Calculated properties

formula  space group  system  theory  remark  result
manganese copper germanide Mn2CuGe  #123  -  HSE06  doubtful: it relaxed to a cell whose proportions differ from the given one's by over 8%; without LO-TO splitting  highest phonon wavenumber at q = 0 (without LO–TO splitting) 225 cm^-1
zirconium gold fluoride ZrAuF6  #2  -  rVV10  -  formation enthalpy -2.65 eV/atom
BaSrSn2S4  P2/m  on the lattice of BaSrSn2Se4  DD-r²SCANH  -  calculated band gap 2.25 eV
potassium sodium cadmium sulfide KNaCdS2  #119  -  r²SCAN+D3(BJ)  -  frequency of the lowest Γ-point optical mode (negative values denote imaginary frequencies) 46.35 cm^-1; average ε∞ 4.203; direction-averaged n(0) 2.050
Ga3B2As5  #44  -  vdW-DF3-opt1  -  calculated band gap 0.55 eV
Rh2IrAl3 intermetallic  #123  -  optB88-vdW  -  calculated band gap 0.00 eV
silver zinc iodide Ag2ZnI4  #82  -  r²SCAN  without LO-TO splitting  highest phonon wavenumber at q = 0 (without LO–TO splitting) 174 cm^-1
YSbO3  R3m  -  HSE06  -  calculated band gap 4.79 eV
CsRbKNaS2  #25  -  r²SCAN  -  D_calc 2.950 g cm⁻³; average nearest-neighbor distance 3.134 Å; mean Na–neighbor distance (4 nearest neighbors) 3.008 Å; mean K–neighbor distance (4 nearest neighbors) 3.007 Å
Cd2Zn2SeTe3  #160  -  GGA-PBEsol  -  K0 48 GPa
silver scandium indium telluride Ag3ScIn2Te6  #5  -  r²SCAN0  -  atomic volume 33.7 Å^3/atom
Pb2AsI  R-3m  -  r²SCAN  -  frequency of the lowest Γ-point optical mode (negative values denote imaginary frequencies) 43.49 cm^-1
MgZnCuInS4  #82  -  LDA  -  atomic volume 20.1 Å^3/atom
KZn2BS3Cl2  #155  -  r²SCAN+D3(BJ)-ATM  without LO-TO splitting  highest phonon wavenumber at q = 0 (without LO–TO splitting) 860 cm^-1
Hg4Cd3Se2Te5  #160  -  PET-OMat-S (machine-learned potential)  -  K0 36 GPa
Li7O2Cl3  #139  at 3 GPa  r²SCAN  -  unit-cell parameter a 3.758 Å; cell parameter along the c axis 20.05 Å; D_calc 2.192 g cm⁻³; average nearest-neighbor distance 2.037 Å; minimum distance from O to its nearest neighbors 1.872 Å; longest O bond length in the first coordination shell 1.903 Å
W2SnS3Se3  #8  biaxially strained by -0.8% in the (001) plane  r²SCAN+D3(BJ)  -  E_strain 1.726 meV/atom; half-trace of the in-plane stress tensor (compression negative) -1.664 GPa
VTaCSe2  #156  biaxially strained by +1.5% in the (11-20) plane  HSE06+D3(BJ)  without LO-TO splitting  highest phonon wavenumber at q = 0 (without LO–TO splitting) 627 cm^-1
Cd6HgS6Se  #160  -  HSE06  -  formation enthalpy -0.71 eV/atom
MoGe2C3  P3m1  on the lattice of MoSi2C3  PET-OMat-S (machine-learned potential)  -  frequency of the lowest Γ-point optical mode (negative values denote imaginary frequencies) 82.94 cm^-1
MgHgSn2P4  I-4  -  WC  doubtful: it includes the strain energy of another functional's geometry  formation enthalpy -0.16 eV/atom
gallium aluminum antimonide GaAl3Sb4  #25  -  r²SCAN+D4  -  largest normal-mode wavenumber at the simulation cell's Brillouin-zone center 338.9 cm^-1
Pt5S3Se5Te2  #156  at 8 GPa  HSE06+D3(BJ)  -  atomic volume 17.5 Å^3/atom
lanthanum nickel platinum silicide La2Ni8PtSi  #71  -  LDA  -  near-Fermi-level density of states (DOS, window half-width ≈ 0.4 eV) 0.859 states/eV per atom